DFT results

| Compound | Space group | Functional | Energy of mixing from BiAlO3 and BiScO3 in the R3c structure [meV/atom] |
|---|---|---|---|
| Bi₂ScAlO₆ | R3 | TM | 9.171 |